First-principles data

Calculations on Cu on W's site in W2C in P-31m with RPBE on r²SCAN geometries (remark: not checked against measurements) yield a heat of solution of copper (references: bulk Cu and bulk W) of 1.15 eV.

Calculations on Au3In in Pmmn (with the a axis shorter than b) with r²SCAN with spin–orbit coupling (remark: not checked against measurements) yield a Sharvin conductance per unit area through the (001) plane of 0.692 ×10¹⁵ S/m², a Sharvin conductance per unit area through the (100) plane of 0.796 ×10¹⁵ S/m², a Sharvin conductance per unit area through the (010) plane of 0.762 ×10¹⁵ S/m², a Sharvin conductance per unit area through the (110) plane of 0.803 ×10¹⁵ S/m², a Sharvin conductance per unit area through the (101) plane of 0.777 ×10¹⁵ S/m² and a Sharvin conductance per unit area through the (011) plane of 0.733 ×10¹⁵ S/m².

Calculations on hydrogen in an interstitial position neighboring a vacancy on the germanium sublattice in rutile germanium(IV) oxide in P42/mnm (charge -2, spin 1/2, about Cs symmetry, nucleus: Ge with 6 O at 1.78 to 1.95 Å, 3.37 Å from the atom with the most spin, mean of 2 alike) with r²SCAN on HSE06 geometries yield a ⁷³Ge quadrupolar coupling constant of 41.6 MHz and a N↑ − N↓ in the atom's Voronoi cell of -0.001 electrons.

With HSE06 on r²SCAN+rVV10 geometries, we obtain for a (001) rs-MgO/rs-CaO SL (layers alternately 2 and 2 cation planes thick, unstressed cell, SG P4/nmm) (remark: not checked against measurements) a computed E_g of 5.7 eV.

With scalar-relativistic ωB97M-V, we obtain for an isolated pair of neutral W and Pb atoms (lowest electronic state found, head-on collision, by centre-of-mass energy) (remark: not checked against measurements) a closest-approach distance at 300 eV of 1.034 angstrom, a closest-approach distance at 1000 eV of 0.785 angstrom and a closest-approach distance at 3000 eV of 0.592 angstrom.

Calculations on the reaction imidazole → C3H3N2* + H* (by C-H scission) on bare Mo(110) (1.12 nm² cell, gas at 10 Pa) with transition-state theory on r²SCAN+rVV10 (remark: this method missed its lab check on sticking probabilities; an upper limit; no saddle was found) yield a base-10 logarithm of the per-site net rate in s⁻¹ at 150 °C, assuming no competing reactions of 4.5, a base-10 logarithm of the per-site net rate in s⁻¹ at 250 °C, assuming no competing reactions of 4.4, a base-10 logarithm of the per-site net rate in s⁻¹ at 350 °C, assuming no competing reactions of 4.4 and a base-10 logarithm of the per-site net rate in s⁻¹ at 450 °C, assuming no competing reactions of 4.4.

With r²SCAN ΔSCF, we obtain for a Ti atom (bonded to 3 O at 1.88 to 2.54 Å and 4 N at 1.97 to 2.38 Å; 2.4 Å from the defect's centre; in the electrode's outer plane) at an N vacancy (in the electrode's outer plane) in a stack of monoclinic ZrO2(010) between TiN(001) electrodes with 5.5 more O per nm² (remark: atoms' shifts narrowly missed their lab check; one small model of the interface; includes a wider rearrangement of the stack; atoms move off their sites) a defect-induced shift in the Ti 2p binding energy of the same atom of -0.03 eV.

Calculations on the O atom (of those within 4 Å) whose 1s level changes most at an O vacancy holding one H (charge -1; with two electrons trapped on metals) in amorphous InGaZnO4 of low density (5.24 g/cm³) with HSE06 ΔSCF on r²SCAN geometries (remark: not checked against measurements; a learned potential made the glass; without the cell's charged background, about 0.2 eV higher per unit of positive charge; some sites may ionize in a larger cell; some sites include a lasting rearrangement of the glass; most sites are probably less stable than at charge +1) yield an O 1s core-level shift (CLS) averaged over the 4 sites with 1 In, 1 Ga and 1 Zn as bonded neighbours, referenced to the mean O binding energy in the defect-free film of -0.37 eV.

Calculations on an O atom (bonded to 2 Ga and 2 Zn; 3.87 Å from the defect) at an O vacancy holding one H (charge +1; as H on metal; the missing O was bonded to 3 Ga; nearest metals Ga at 1.8 Å, Ga at 2.0 Å, Ga at 2.3 Å, Zn at 3.2 Å and Ga at 3.3 Å) in amorphous gallium zinc oxide with an atomic Ga:Zn ratio of 2:1 with r²SCAN (remark: not checked against measurements; a learned potential made the glass; without the cell's charged background, about 0.2 eV higher per unit of positive charge; with the core hole its sign may differ) yield a ΔE_B(O 1s, initial state) with respect to the pristine-film O average of -0.13 eV and a defect-induced initial-state shift in the O 1s binding energy of the same atom of 0.01 eV.

With GGA-PBEsol, we obtain for the band of the antisymmetric Mo-F stretch of F bonded to Mo (mixed with the bend of OH bonded to two Al; the higher in wavenumber of 2 such; one mode per cell) at the reacting site after the step O-H* + MoF6 → O-MoF5* + HF on hydroxylated alpha-Al2O3 (0001) carrying 15.3 × 10¹⁴ bridging OH/cm² (A_cell = 1.4 nm²) (remark: such values missed their lab check in r2SCAN+rVV10; the product may have lower forms; less sure, as it couples to atoms that were held) an ω_harm of 607 cm^-1.

With harmonic transition-state theory on r²SCAN+rVV10//rev-vdW-DF2, we obtain for Ru(PF3)5* → Ru(PF3)4* + PF3* on Ru(0001) precovered with 3.8 N atoms/nm² (lateral cell area: 1.59 nm²) (remark: the same calculation in rev-vdW-DF2 missed its lab check on clean surfaces' barriers; an adsorbed state may be short-lived; the barrier may be too high, as the path starts above the reactants' lowest state; further bonds break past the saddle) a lg(k_rev/s⁻¹) at 300 °C, site-normalised, unit coverages of -17.3.

With r²SCAN on r²SCAN+rVV10 geometries, we obtain for reacted CF3COOH (split into C2F3O2 (on Ir) and H (on O)) on (111) surface of iridium with 25% of its fcc hollows occupied by oxygen in a 2×2 superstructure (surface coverage 0.98 nm⁻²) (remark: other products may be lower) a Φ (with adsorbate) of 5.76 eV.